Within r2SCAN, Sr2AlO4 [I4/mmm] is found to have a resistivity–mean free path product along the worst axis of 70.6 ×10⁻¹⁶ Ω m² and a transport spin polarization P_t of -100 %.
zirconium zinc carbide (Zr8ZnC4) [I4/m] was studied in r2SCAN, where its resistivity–mean free path product along the worst axis equals 32.0 ×10⁻¹⁶ Ω m².
barium palladium tin germanide (BaPdSnGe2) [I4mm] was studied in r2SCAN, where its resistivity–mean free path product along the worst axis equals 22.5 ×10⁻¹⁶ Ω m².
Within r2SCAN, intermetallic ScNi12Sn3 [P4/mmm] is found to have a resistivity–mean free path product along the worst axis of 43.1 ×10⁻¹⁶ Ω m² and a transport spin polarization P_t of 18 %.
Within r2SCAN, ZrZnSb2 [P4/mmm] is found to have a resistivity–mean free path product along the worst axis of 18.5 ×10⁻¹⁶ Ω m².
Within r2SCAN, intermetallic Cu2HfGa [P63/mmc] is found to have a resistivity–mean free path product along the worst axis of 16.9 ×10⁻¹⁶ Ω m².
Within r2SCAN, La3Pt4Al2 [C2/m] is found to have a resistivity–mean free path product along the worst axis of 24.4 ×10⁻¹⁶ Ω m².
Within r2SCAN, titanium niobium silicide (Ti3Nb3Si4) [Amm2] is found to have a resistivity–mean free path product along the worst axis of 36.7 ×10⁻¹⁶ Ω m².
MnPd3Ga [C2/c] was studied in r2SCAN, where its resistivity–mean free path product along the worst axis equals 21.6 ×10⁻¹⁶ Ω m².
Y4Ga5Ge2 [P2/m] was studied in r2SCAN, where its resistivity–mean free path product along the worst axis equals 21.4 ×10⁻¹⁶ Ω m².
Within r2SCAN, NbRh2Au [Pmmn] is found to have a resistivity–mean free path product along the worst axis of 20.9 ×10⁻¹⁶ Ω m².
Within r2SCAN, strontium palladium oxide (SrPd3O6) [Cmmm] is found to have a resistivity–mean free path product along the worst axis of 690 ×10⁻¹⁶ Ω m².